Within RPBE, CW (P-6m2, No. 187) (WC prototype, isotropic in-plane tensile strain in (0001), out-of-plane dimension relaxed) is found to have an in-plane Cauchy stress (σ<sub>1</sub> + σ<sub>2</sub>)/2 under 0.8% biaxial strain of 6.49 GPa, an in-plane Cauchy stress (σ<sub>1</sub> + σ<sub>2</sub>)/2 under 2% biaxial strain of 15.4 GPa, an in-plane Cauchy stress (σ<sub>1</sub> + σ<sub>2</sub>)/2 under 4% biaxial strain of 28.2 GPa, an in-plane Cauchy stress (σ<sub>1</sub> + σ<sub>2</sub>)/2 under 6% biaxial strain of 38.6 GPa, an in-plane Cauchy stress (σ<sub>1</sub> + σ<sub>2</sub>)/2 under 8% biaxial strain of 46.9 GPa and an in-plane Cauchy stress (σ<sub>1</sub> + σ<sub>2</sub>)/2 under 10% biaxial strain of 53.5 GPa.